## rs-ZnO with 4.17% Ce and 4.17% charge-compensating vacancies on the cation sites, cell and ions relaxed to zero stress, single Zn44Ce2O48 SQS cell
r2SCAN+rVV10 results
ECN(Ce): 5.6
mean bond length around Ce: 2.234 Å
ECN(Zn): 5.9
mean bond length around Zn: 2.126 Å
ECN(O): 5.7
mean bond length around O: 2.130 Å